Computed values

According to DFT (PBEsol), a neutral Nd vacancy in a sheet of NdLaTe6 (32-atom cell, from the pure elements) (remark: doubtful) has a defect formation energy of 6.1 eV.
At the LAK level, a neutral native tin interstitial (Sn_i) in tantalum tin selenide TaSn3Se8 in P2/m (24-atom simulation cell, with respect to the elemental phases) (remark: doubtful: it includes the strain energy of another functional's geometry) shows a defect formation energy of 2.2 eV.